Calculations on tantalum nitride [P-6m2] (WC structure, uniaxial tensile stress along [2-1-10] superimposed on a constant 4 GPa hydrostatic pressure, stress and strain measured from the pressurized state) with r2SCAN yield a bond distance r_Ta–N (bond with the largest elongation, ε_tensile = 0%) of 2.218 Å, a bond distance r_Ta–N (bond with the largest elongation, ε_tensile = 1%) of 2.225 Å, a bond distance r_Ta–N (bond with the largest elongation, ε_tensile = 2.5%) of 2.235 Å, a bond distance r_Ta–N (bond with the largest elongation, ε_tensile = 5%) of 2.254 Å, a bond distance r_Ta–N (bond with the largest elongation, ε_tensile = 7.5%) of 2.273 Å and a bond distance r_Ta–N (bond with the largest elongation, ε_tensile = 10%) of 2.293 Å.